| Formula | Case | Functional | Remark | F 1s binding energy (referenced to the vacuum level of the adsorbate-free surface, calibrated to one measured line) [eV] |
|---|---|---|---|---|
| pristine InP (110) facet | F atom (bonded to In of the surface) of reacted NF3 (split into N (on In and P), 2 × F (on P) and F (on In)), coverage = 0.68/nm2 | PBEsol ΔSCF on r²SCAN+rVV10 geometries | its lab check passed, but had no case like this; other products may be lower | 687.70 |